Computed values

ilmenite-type ZnSnO3(11-20) surface [R-3], 10.6 Å film
functional: LDA
conduction band minimum below the vacuum level: 6.02 eV

MgTeMoO6 [P21212], sheet, 2 layers
functional: EV93
conduction band minimum below the vacuum level: 4.25 eV

SnZnTe2 [P63mc], sheet, 2 layers
functional: r²SCAN+D3(BJ)
remark: doubtful
conduction band minimum below the vacuum level: 5.55 eV

PbSnSe2 [P4/nmm], (100) surface, 6.5 Å film
functional: HISS
conduction band minimum below the vacuum level: 4.00 eV

Rb2O, (10-10) film, about 14 Å thick, with Cs for the outermost Rb
functional: r²SCAN
conduction band minimum below the vacuum level: 1.37 eV

GaAlN2 [Pna21], (100) surface, 8.2 Å film
functional: HSE
conduction band minimum below the vacuum level: 2.97 eV

TiGeTe4, sheet
functional: GGA-PBEsol
conduction band minimum below the vacuum level: 4.15 eV

triclinic Y3CuO6(110) surface [P-1], 8.6 Å film
functional: r²SCAN
conduction band minimum below the vacuum level: 4.64 eV

orthorhombic BeCdSe2(010) surface [Pmc2_1], 13.9 Å film
functional: HSE
conduction band minimum below the vacuum level: 3.28 eV

trigonal HfTi2SiC4(11-20) surface [P3m1], 5.0 Å film
functional: GGA-PBEsol
conduction band minimum below the vacuum level: 3.52 eV

orthorhombic Ga5NAs4(100) surface [Imm2], 7.7 Å film
functional: HSE
conduction band minimum below the vacuum level: 3.68 eV

tetragonal LaTeSe2O(101) surface [P4/nmm], 7.9 Å film
functional: r²SCAN
conduction band minimum below the vacuum level: 4.01 eV

triclinic PdSe6I2 [P-1], free-standing 2D crystal, 3 layers
functional: EV93
conduction band minimum below the vacuum level: 4.18 eV

ZnAs2 [P43212], (001) surface, 4.8 Å film
functional: r²SCAN
conduction band minimum below the vacuum level: 3.52 eV

monoclinic SnGeS3 [P2_1/c], free-standing 2D crystal, 2 layers
functional: sX-LDA
conduction band minimum below the vacuum level: 3.94 eV

rhombohedral Hf2PtNiSi2(11-20) surface [R3m], 8.3 Å film
functional: LDA
conduction band minimum below the vacuum level: 4.18 eV

tetragonal CrSnO4(100) surface [I-4m2], 7.6 Å film
functional: HSE
conduction band minimum below the vacuum level: 4.79 eV

tetragonal Cs2TlCl5(100) surface [I4mm], 11.6 Å film
functional: GGA-PBEsol
conduction band minimum below the vacuum level: 4.83 eV

AlTe, free-standing 2D crystal
functional: r²SCAN
conduction band minimum below the vacuum level: 3.05 eV

tetragonal KNaMoO2F4(100) surface [P4/nmm], 12.0 Å film
functional: HSE
remark: doubtful: the cells may differ in a second way, such as a distortion that only some of them made, so their differences needn't come from the stated change
conduction band minimum below the vacuum level: 3.55 eV

chalcopyrite CdSiSb2(110) surface, 4.5 Å film
functional: r²SCAN
conduction band minimum below the vacuum level: 4.42 eV

Mg2MnCl6, neutral manganese on the magnesium site in a sheet, 27-atom cell
functional: HISS
conduction band minimum below the vacuum level: 2.53 eV

A-type Y2O3(10-11) surface, 11.1 Å film
functional: HISS
conduction band minimum below the vacuum level: 1.21 eV
measured: Y2O3 (Ia-3): electron affinity = 1.84 eV

K2PbSn2Se4 [C2/m], (010) surface, 8.3 Å film
functional: HISS+SOC
conduction band minimum below the vacuum level: 2.41 eV

stannite Cu2HgGeTe4 [I-42m], (100) surface, 6.1 Å film
functional: r²SCAN
conduction band minimum below the vacuum level: 4.43 eV

GaAlSb2 [Pca21], (100) surface, 15.0 Å film
functional: HSEsol
conduction band minimum below the vacuum level: 4.21 eV

tetragonal BaMgPF(100) surface [P4/nmm], 8.6 Å film
functional: GGA-PBEsol
conduction band minimum below the vacuum level: 2.36 eV

monoclinic AgH3NBr(010) surface [P2_1/m], 11.8 Å film
functional: HISS
conduction band minimum below the vacuum level: 2.12 eV

MgCu2Se2, thin film exposing the (11-20) face, about 8 Å thick (on the ordered crystal's own axes), with S for the outermost Se
functional: mBEEF
conduction band minimum below the vacuum level: 3.74 eV

monoclinic Pb3SSe2(010) surface [C2/c], 19.2 Å film
functional: LDA
conduction band minimum below the vacuum level: 4.66 eV

rhombohedral La2GeI2 [R-3m], free-standing 2D crystal, 3 layers
functional: r²SCAN+D3(BJ)-ATM
conduction band minimum below the vacuum level: 4.42 eV

monoclinic Ba2N2At(010) surface [C2/c], 8.8 Å film
functional: HISS
conduction band minimum below the vacuum level: 1.42 eV